compound & case & theory & remark & Bader charge of the reacting Si atom at the transition state [e] \\
\hline
α-quartz SiO$_{2}$ (10$\bar{1}$0) slab, vicinal silanol coverage 7.6 nm⁻² & etch step (*O)2Si(OH)2 + H2O(g) + H2O(g) → (*O)Si(OH)3 + *OH + H2O(g) (H2O breaking the Si-O back bond, with a second H2O as the proton's relay; once the site has reacted with 1 H2O), 1.31 nm² cell & r2SCAN+rVV10 & charges from the smooth valence density & 3.24 \\